{"formula": "PbHg2S3", "sg": "C2", "xc": "r2SCAN with spin-orbit coupling", "spin splitting at the top of the valence band with the r2SCAN meta-GGA [meV]": 9, "r2SCAN spin splitting at the conduction band minimum [meV]": 107, "Rashba coupling strength α_R at the bottom of the conduction band in r2SCAN [eV Å]": 1.00, "single-axis share of the spin texture at the conduction band minimum in r²SCAN [%]": 98, "overall weight of one spin axis in the CB-edge spin texture with the r2SCAN meta-GGA [%]": 77}
{"formula": "AlBaKF6", "sg": "P3m1", "xc": "r2SCAN", "magnetization M [μB per atom]": 0.0}
{"formula": "ordered Tl4BSe3Br0.5Cl0.5", "sg": "R3m", "xc": "r2SCAN", "high-frequency dielectric constant ε_∞ (r2SCAN)": 6.67}
{"formula": "Pb4BaSe5", "sg": "I4/m", "xc": "HSE06", "calculated bandgap energy [eV]": 1.6}
{"formula": "TaPmO4", "sg": "C2/c", "xc": "HSE06", "remark": "4f levels left out", "calculated bandgap energy [eV]": 5.7}
{"formula": "SnNaBr3", "sg": "R3c", "xc": "r2SCAN, of the electrons alone, at long wavelengths", "birefringence magnitude": 0.001, "real part of the refractive index": 2.033}
{"formula": "double perovskite LuBa2SbO6", "xc": "HSE06", "calculated bandgap energy [eV]": 5.4}
{"formula": "In2Mg2Li", "sg": "Cmmm", "xc": "r2SCAN", "calculated bandgap energy [eV]": 0.0}
{"formula": "BiH3F6", "sg": "Pm-3", "xc": "HSE06", "remark": "without LO-TO splitting", "highest-frequency Γ mode without LO–TO splitting [cm^-1]": 1399}
{"formula": "Cu3YTe3", "sg": "R-3", "xc": "r2SCAN+rVV10", "hole effective mass in the heaviest direction [m₀]": 0.64, "vertical energy spacing from the valence band edge to the next band below [eV]": 0.00, "minimum CB to CB+1 separation ΔE_min around the CBM [eV]": 0.18, "minimum splitting between the top two valence bands near the VBM [eV]": 0.00, "limited density-of-states mass m_de for electrons [m₀]": 1.93}
{"formula": "InGeSbO6", "sg": "P42nm", "case": "temperature: 300, bands: hse06, carriers: holes, doping: 19", "xc": "AMSET (r2SCAN's bands fitted to HSE06's, with spin-orbit coupling)", "hole mobility at 300 K (AMSET) [cm2/V·s]": 17, "hole mobility μ_h at 300 K along the second-highest-mobility axis (AMSET) [cm2/V·s]": 19, "polar optical phonon (POP) fraction of intrinsic hole scattering at 300 K [%]": 99, "polar optical phonon scattering rate of holes in the pure crystal at 300 K [per ps]": 61.2, "AMSET-calculated mobility at 300 K for a hole concentration of 10¹⁹ cm⁻³ [cm2/V·s]": 15, "AMSET electrical conductivity at 300 K for a hole concentration of 10¹⁹ cm⁻³ [S/cm]": 23}
{"formula": "Sr3As8P6", "sg": "P21/c", "xc": "r2SCAN", "electronic dielectric constant": 9.36}
{"formula": "NaBi", "sg": "P4/mmm", "experiment": "formation enthalpy = -15.6 kcal/mol, or -0.338 eV/atom (298 K)", "xc": "vdW-DF-cx", "formation energy [eV atom⁻¹]": -0.3}
{"formula": "TaHfSb", "sg": "I4/mmm", "xc": "r2SCAN", "formation energy [eV atom⁻¹]": -0.4}
{"formula": "half-Heusler PtScSb", "xc": "a calculation of effective masses (r2SCAN on HSE06+D3's structure, without spin-orbit coupling)", "minimum eigenvalue of the hole effective-mass tensor [m₀]": 0.37, "hole effective mass in the heaviest direction [m₀]": 0.37, "vertical energy spacing from the valence band edge to the next band below [eV]": 0.00, "minimum CB to CB+1 separation ΔE_min around the CBM [eV]": 0.78, "minimum splitting between the top two valence bands near the VBM [eV]": 0.00, "limited electron density-of-states effective mass (r2SCAN) [m₀]": 2.77}
{"formula": "CuLi2P2", "sg": "P4/mbm", "xc": "r2SCAN", "maximum zone-center phonon frequency without the nonanalytic correction [cm^-1]": 436, "wavenumber of the softest optical phonon [cm^-1]": 111, "rms vibrational wavenumber [cm^-1]": 259}
{"formula": "Rh2KGe2", "sg": "I4/mmm", "xc": "r2SCAN", "formation energy [eV atom⁻¹]": -0.5}
{"formula": "ZnNaP", "sg": "P4/nmm", "xc": "PBEsol", "magnetization M [μB per atom]": 0.0}
{"formula": "Ni3Si", "sg": "Pm-3m", "experiment": "formation enthalpy = -149.1 kJ/mol (298 K)", "xc": "PBE", "formation energy [eV atom⁻¹]": -0.5}
{"formula": "BaZnSb2", "sg": "I4/mmm", "experiment": "density = 6.12 g/cm³ (SrZnBi2 type, single crystal, X-ray density, X-ray diffraction)", "xc": "r2SCAN+rVV10", "density ρ [g cm⁻³]": 6.23, "energy above the lowest-energy combination of other phases [meV per atom]": 7, "E_coh [eV atom⁻¹]": 3.12, "DOS(E_F) [per eV per atom]": 0.13}
{"formula": "BaSrSbO4", "sg": "P1", "xc": "r2SCAN+rVV10 with independent particles and HSE06's gap", "high-frequency dielectric constant ε_∞ in the independent-particle approximation": 4.32, "variation of the optical absorption onset with polarisation [eV]": 0.41, "theoretical maximum solar cell efficiency for a film 500 nm thick [%]": 2.8, "absorption coefficient at 589 nm [per μm]": 0.00}
{"formula": "TaZn2N3", "sg": "Cmc21", "xc": "r2SCAN", "conduction-band density of states effective mass [m₀]": 0.87, "minimum directional electron effective mass [m₀]": 0.46, "m*_e along the heaviest axis [m₀]": 1.28, "vertical energy gap from the conduction band edge to the next band up [eV]": 0.96, "hole density-of-states effective mass [m₀]": 2.92, "minimum eigenvalue of the hole effective-mass tensor [m₀]": 1.09}
{"formula": "SnLiSe2", "sg": "I41/amd", "xc": "r2SCAN", "ω_log (r2SCAN) [meV]": 11.2, "r2SCAN London penetration depth λ_L in the clean limit [nm]": 59, "clean-limit coherence length (r2SCAN) [nm]": 197, "relative spread of the superconducting gap Δ_k across the Fermi surface in r2SCAN [%]": 52, "λ_ep⟨(ħω)²⟩ with the r²SCAN functional [meV²]": 116}
{"formula": "chalcopyrite SnMgP2", "xc": "r2SCAN+rVV10 with independent particles and r2SCAN+rVV10's gap", "high-frequency dielectric constant ε_∞ in the independent-particle approximation": 8.69, "variation of the optical absorption onset with polarisation [eV]": 0.09}
{"formula": "Ga2MgAs2S4", "sg": "P-3m1", "xc": "r2SCAN+rVV10", "density ρ [g cm⁻³]": 3.74, "energy above the lowest-energy combination of other phases [meV per atom]": 13, "E_coh [eV atom⁻¹]": 3.75}
{"formula": "ScLiO2", "sg": "Fd-3m", "xc": "r2SCAN", "formation energy [eV atom⁻¹]": -3.2}
{"formula": "BiTlS2", "sg": "R-3m", "xc": "r2SCAN+rVV10", "hole effective mass in the heaviest direction [m₀]": 0.33, "vertical energy spacing from the valence band edge to the next band below [eV]": 1.79, "minimum CB to CB+1 separation ΔE_min around the CBM [eV]": 1.35, "minimum splitting between the top two valence bands near the VBM [eV]": 1.68, "average effective mass of the heavier carrier [m₀]": 0.25}
{"formula": "Sm3LiSiS7", "sg": "P63", "xc": "r2SCAN+rVV10", "max. k_t² [%]": 7.8, "piezoelectric charge coefficient d_33 along the direction of its maximum [pC/N]": 20.8, "piezoelectric coefficient e_33 along the direction of its maximum [C m⁻²]": 1.24, "largest thin-film transverse piezoelectric coefficient e31,f [C m⁻²]": 1.10, "largest g_33 over all crystal orientations [mV m/N]": 105.1, "maximum piezoelectric energy-harvesting FOM (e31,f)²/(ε_0ε_r) [GPa]": 6.8}
{"formula": "BiPbCsS3", "sg": "P3m1", "xc": "HSE06", "calculated bandgap energy [eV]": 1.5}
{"formula": "RhBiS", "sg": "P213", "xc": "r2SCAN", "magnetization M [μB per atom]": 0.0}
{"formula": "VCdAgO4", "sg": "P-421m", "xc": "r2SCAN", "calculated E_g^dir [eV]": 2.02}
{"formula": "Al3CuMg2", "sg": "R-3m", "xc": "r2SCAN", "magnetization M [μB per atom]": 0.0}